Calculated properties

At the DFT-PBEsol level, the Ta-Pt compound Ta$_{5}$Pt (space group C2/m, No. 12) shows a bulk elastic modulus of 230 GPa.

According to CAM-B3LYP, the cesium calcium tantalum oxide CsCa$_{2}$TaO$_{5}$ (space group Immm, No. 71) has a bulk elastic modulus of 117 GPa.

At the SOGGA level, Ca$_{3}$Se$_{2}$Te (space group P-3m1, No. 164) shows a bulk elastic modulus of 48 GPa.

According to MACE-MPA-0 (machine-learned potential), the La-Ti-Pd-Rh compound LaTi$_{2}$PdRh (space group I4mm, No. 107) has a bulk elastic modulus of 104 GPa.

According to vdW-DF2, the cesium lithium arsenide CsLi$_{2}$As (space group R-3m, No. 166) has a bulk elastic modulus of 18 GPa.

According to SevenNet-l3i5 (machine-learned potential), hexagonal MoWTa2P4 (space group No. 187) has a bulk elastic modulus of 248 GPa.

According to MACE-MPA-0 (machine-learned potential), Sr$_{2}$Y$_{2}$CuAgSe$_{6}$ (space group Amm2, No. 38) has a bulk elastic modulus of 42 GPa.

At the DFT-PBEsol level, the calcium zirconium chloride CaZrCl$_{6}$ (space group Fm-3m, No. 225) shows a bulk elastic modulus of 30 GPa.

At the SevenNet-l3i5 (machine-learned potential) level, the Ta-Nb-Co-Cu compound TaNbCo$_{3}$Cu (space group R3m, No. 160) shows a bulk elastic modulus of 215 GPa.

At the HSEsol level, the lutetium iron antimonide Lu$_{3}$FeSb (space group Pm-3m, No. 221) shows a bulk elastic modulus of 67 GPa.

According to PET-OMat-S (machine-learned potential), Y2VAu3 (space group R-3m) has a bulk elastic modulus of 84 GPa.

According to PET-OMat-S (machine-learned potential), Mg$_{4}$SSe$_{2}$Te (space group R3m, No. 160) has a bulk elastic modulus of 43 GPa.

At the DFT-PBEsol level, the strontium zinc oxide Sr$_{2}$ZnO$_{3}$ (space group Pnma, No. 62) shows a bulk elastic modulus of 96 GPa.

At the rVV10 level, the chromium iridium sulfide CrIrS (space group Cmcm, No. 63) shows a bulk elastic modulus of 71 GPa.

According to rVV10, the indium gallium iodide InGaI$_{6}$ (space group C2, No. 5) has a bulk elastic modulus of 16 GPa.

According to vdW-DF-cx, the Sc-Ta-Al compound ScTaAl$_{4}$ (space group F-43m, No. 216) has a bulk elastic modulus of 122 GPa.

According to PET-OMat-S (machine-learned potential), ScPd2Al3 (space group P6/mmm) has a bulk elastic modulus of 117 GPa.

At the PET-OMAD-S (machine-learned potential) level, SrCaAuAg (space group Amm2) shows a bulk elastic modulus of 39 GPa.

According to PET-MAD-S 1.6 (machine-learned potential), the actinium yttrium thallium telluride Ac$_{2}$YTl$_{3}$Te$_{6}$ (space group C2/m, No. 12) has a bulk elastic modulus of 27 GPa.

According to DFT-PBEsol, MgLi2SnS4 (space group I-42m) has a bulk elastic modulus of 40 GPa.

At the DFT-r2SCAN level, the cobalt platinum silicide CoPt$_{3}$Si$_{8}$ (space group Pm-3m, No. 221) shows a bulk elastic modulus of 177 GPa.

At the DFT-PBEsol level, Ga$_{4}$AsP$_{2}$Sb (space group I-4, No. 82) shows a bulk elastic modulus of 71 GPa.

According to DFT-PBEsol, W2IrCo (space group I4/mmm) has a bulk elastic modulus of 334 GPa.

According to DFT-PBEsol, the strontium rhodium germanide SrRhGe$_{3}$ (space group I4mm, No. 107) has a bulk elastic modulus of 91 GPa.